Calculated properties

compound & space group & theory & volume [Å3/atom] \\
\hline
SrPdAgSi2 & I-4m2 & r2SCAN & 19.2 \\
Ag4Cd2SnPbTe8 & Amm2 & PBEsol & 33.2 \\
orthorhombic Ni$_{8}$Fe$_{3}$Co & Fmmm & PBEsol & 10.6 \\
monoclinic Ge$_{10}$Sn$_{3}$SiC$_{2}$ & Cm & PBEsol & 21.4 \\